Calculated properties

r2SCAN run on L12 Fe3Pt, Bi-for-Fe substitution, 1 out of 24 finished: electronic DOS in a window of about ±0.4 eV centered on the Fermi energy = 0.675 states/eV per atom, spin polarisation of the electronic states near the Fermi level = -66.33 %, net μ_spin per cell = 71.06 μ_B, largest local spin magnetic moment μ_spin = 3.296 μ_B
HISS run on Sr4Sb2N (I4/mmm), (100) surface plane, 7.5 Å slab finished: electronic DOS in a window of about ±0.2 eV centered on the Fermi energy = 0.546 states/eV per atom
HSE06 run on ScBi2S4Cl (C2/m), (010) surface plane, 9.8 Å slab finished: surface energy = 0.60 J/m²
LDA run on Ga3AlP3As (Pmm2), (100) surface plane, 9.7 Å slab (remark: doubtful: it includes the strain energy of another functional's geometry) finished: surface energy = 0.96 J/m²
PBEsol run on Nb2WMo4 (Fmm2), (100) surface plane, 4.7 Å slab finished: electronic DOS in a window of about ±0.2 eV centered on the Fermi energy = 0.912 states/eV per atom
LDA run on hcp elemental ruthenium, (10-11) surface plane, 6.1 Å slab finished: work function Φ = 5.25 eV [experimental value: Ru (P63/mmc): work function 4.52 eV (mean of literature values, surface cleanliness less certain)]
vdW-DF run on PtNi6Zn2 (C2/m), (100) surface plane, 7.6 Å slab finished: work function Φ = 3.85 eV
HISS run on ferrous pseudobrookite (FeTi2O5) (remark: doubtful) finished: calculated largest gap near E_F = 3.058 eV
PBEsol run on FeCo3 (P-3m1) (remark: without LO-TO splitting) finished: ω_max(Γ) = 326 cm^-1
PBEsol run on Mg3Lu3Ir2Au (P-62m) finished: ΔH_f = -0.65 eV/atom
PBEsol run on In2PBi (I-42d), (110) surface plane, 8.9 Å slab finished: electron affinity = 3.93 eV
HSE06 run on ScCoRhSn (Pmmm) finished: polycrystalline Poisson's ratio ν (Hill average) = 0.284, polycrystalline longitudinal sound velocity = 5.144 km s⁻¹, v_t (polycrystal) = 2.825 km s⁻¹, Debye temperature from elastic wave velocities = 371.0 K
r2SCAN run on Cs2RuCl5Br (I4mm), neutral Br vacancy, 36-atom cell, from the pure elements finished: energy of formation = 1.47 eV
PBEsol run on Sc2ZrNiAu2Al3, (010) film, about 12 Å thick ({10-10} on the underlying hexagonal axes) finished: work function Φ = 3.85 eV
HSE06 run on Nb3IrPt2 (P4/mmm) finished: calculated band gap = 0.00 eV
r2SCAN run on MgYPd5P2 (P4/mmm), Ni-for-Pd substitution (14-fold site), 1 out of 20 finished: a-axis lattice constant = 4.083 Å, cell parameter along the c axis = 8.461 Å, ⟨d⟩ from the doped site to its 14 NNs = 2.849 Å, volume change per atom = -0.740 %
PBEsol run on YInCu2Sn2S6 (C2) finished: hole eff. mass (directional harmonic avg.) = 0.931 m₀, median photon energy hν for optical transitions = 3.415 eV, ΔE_mix vs. Ama2 YCuSnS3 and Ama2 InCuSnS3 = 4.574 meV/atom
N12 run on MnRh2Ga (Fm-3m) finished: calculated band gap = 0.00 eV
rev-vdW-DF2 run on h-BN (P63/mmc), sheet, 2 layers finished: cleavage energy E_cl = 0.38 J/m²
HISS run on K2HgSnSe4 (I-42m) finished: calculated largest gap near E_F = 2.770 eV, calculated energy separation between the highest filled and lowest empty states = 2.770 eV [experimental value: K2HgSnSe4 (tetragonal): band gap 2.01 eV]
PET-OMat-S (machine-learned potential) run on Sn3Ge3SeS3Te2 (Cm) finished: B_0 = 28 GPa
LDA run on monoclinic AlNbO4 (C2/m), (110) surface, 7.2 Å film finished: electron affinity = 3.72 eV
PBEsol run on Ga2Al3Sb4P (Cm) finished: ΔH_f = -0.16 eV/atom
BEEF-vdW run on Y6BiSe5 (C2/m), (010) surface plane, 12.3 Å slab (remark: doubtful: it includes the strain energy of another functional's geometry) finished: surface energy = 0.85 J/m²